Simulation summary

1. TaTi2Mo5 in Fmmm: MACE-MPA-0 (machine-learned potential) average volume per atom 16.1 A^3/atom
2. AlGa3P3Sb in R3m, No. 160, neutral vacant antimony site (VSb), 32-atom cell, from the pure elements: LDA (remark: doubtful: it includes the strain energy of another functional's geometry) defect formation enthalpy ΔHf 2.24 eV
3. CoY6I10 in P-1, No. 2, neutral yttrium antisite on the iodine site (YI) (site 3 of 5), 34-atom cell, from the pure elements: r²SCAN+rVV10 (remark: doubtful: it includes the strain energy of another functional's geometry) defect formation enthalpy ΔHf 4.64 eV
4. Fe2CoPt3 in Cmmm: EAM (force field) lowest Γ-point phonon frequency excluding acoustic modes (imaginary reported as negative) 72.30 cm-1
5. W3V3N4 in P4mm, No. 99, neutral vacant nitrogen site (Va_N) (site 1 of 4), 40-atom cell: HSE06 density of states N(E) averaged over approximately EF ± 0.4 eV 0.377 states/eV per atom
6. Zn2Mg3Sr4, slab model of the (110) surface, about 8 Å thick (on the ordered crystal's own axes): r2SCAN electron work function 2.61 eV
7. BiLaBa(100) slab in I4/mmm, No. 139, 7.4 Å film: MACE-MPA-0 (machine-learned potential) surface energy 0.49 J/m^2
8. Al5CuIr4(101) slab in P4/mmm, No. 123, 8.8 Å film: HSE06 density of states N(E) averaged over approximately EF ± 0.2 eV 0.296 states/eV per atom
9. Ti3C2N(010) slab in Immm, No. 71, 6.4 Å film: PBEsol density of states N(E) averaged over approximately EF ± 0.2 eV 0.263 states/eV per atom
10. Sn2TiS6 in P-31m, No. 162, freestanding sheet, 1 layer: v2-sregTM E_vac − E_CBM 6.20 eV
11. GaCsH4(100) slab in Pnma, No. 62, 14.8 Å film: PET-OMat-S (machine-learned potential) (remark: doubtful: the cells may differ in a second way, such as a distortion that only some of them made, so their differences needn't come from the stated change) surface energy 0.10 J/m^2
12. Sn2Pd4La in I4/mcm, No. 140: PBEsol enthalpy of formation -0.76 eV/atom
13. Cu2Rh5Mn in I4/mmm, No. 139: r2SCAN (remark: doubtful) Voigt–Reuss–Hill shear modulus 93.88 GPa, aggregate Young's modulus Y (VRH) 245.6 GPa, C11 309.6 GPa, C12 171.6 GPa, C13 176.4 GPa, C33 257.9 GPa
14. Pt2S2SeTe in Cm, No. 8, bismuth on the platinum site (BiPt) (next to 1 S, 2 Se and 3 Te), 1 in 12: r²SCAN+rVV10 cell parameter a 12.71 angstrom, b 3.711 angstrom, length of lattice vector c 12.79 angstrom, ⟨dNN⟩ (dopant site, 6-fold coordination) 2.878 angstrom, lattice volume change on a per-atom basis 3.495 %
15. Ga2Al4P3As3 in Pm, Sn substituting for As (site 3 of 3), 1 in 6: r²SCAN+rVV10 (remark: doubtful: the moment doesn't fit the electron count, so bands are partly filled on this k-mesh) total magnetic moment per cell 0.555 Bohr magnetons, maximum local spin moment 0.197 Bohr magnetons
16. Ca4Ga2N in I41/amd: PBEsol (remark: without LO-TO splitting) ω_max(Γ) 404 cm-1